Calculated properties

Calculations on a neutral Sn monovacancy in K1 Pd1 Sn3 (space group I4mm, no. 107) with r²SCAN with the RPA's correction yield a RPA-corrected tin vacancy formation energy of 1.40 eV.